DFT results

Calculations on a substitutional Ta atom in aluminium in Fm-3m (periodic simulation cell of 108 sites) with r2SCAN yield an atomic magnetic moment of tantalum of 0.00 μ_B.